Calculated properties

## Sr3(BO3)2 (strontium orthoborate) in R-3c
HSE06 results
calculated minimum vertical gap between the valence and conduction bands: 6.31 eV
calculated fundamental gap including spin–orbit effects: 6.29 eV

## Li2O13Si5V2 in P-1
HSE06 results
calculated minimum vertical gap between the valence and conduction bands: 3.53 eV

## Co8(BO4)(PO4)3F4 in P1
r²SCAN+U results
calculated minimum vertical gap between the valence and conduction bands: 0.58 eV

## CuKTe2Zn in Pnma
HSE06 results
calculated minimum vertical gap between the valence and conduction bands: 1.49 eV
calculated fundamental gap including spin–orbit effects: 1.34 eV

## LaO4Y in P21/m
HSE06 results
calculated minimum vertical gap between the valence and conduction bands: 5.08 eV
calculated fundamental gap including spin–orbit effects: 4.57 eV

## BeCu2GeS4 in I-42m
HSE06 results
calculated minimum vertical gap between the valence and conduction bands: 1.60 eV
calculated fundamental gap including spin–orbit effects: 1.51 eV

## ZnInGaO4 (indium gallium zinc oxide) in R3m
HSE06 results
calculated minimum vertical gap between the valence and conduction bands: 3.05 eV
calculated fundamental gap including spin–orbit effects: 3.04 eV
lab value: ZnInGaO4 (R-3m): band gap = 3.5 eV (single crystal)

## La3Mn2O14Sb3 in R-3m
r²SCAN+U results
calculated minimum vertical gap between the valence and conduction bands: 1.59 eV

## Ca2In2O5 in Pnma
HSE06 results
calculated minimum vertical gap between the valence and conduction bands: 2.71 eV
density: 5.06 g/cm³
energy above the convex hull of competing phases: 55 meV/atom

## ordered HgSn0.5Si0.5P2 in I-4
HSE06 results
calculated minimum vertical gap between the valence and conduction bands: 1.17 eV
calculated fundamental gap including spin–orbit effects: 1.16 eV

## CoHF3 in P21/c
HSE06 results
calculated minimum vertical gap between the valence and conduction bands: 5.05 eV

## Te2O5 in P21
HSE06 results
calculated minimum vertical gap between the valence and conduction bands: 3.42 eV
calculated fundamental gap including spin–orbit effects: 3.21 eV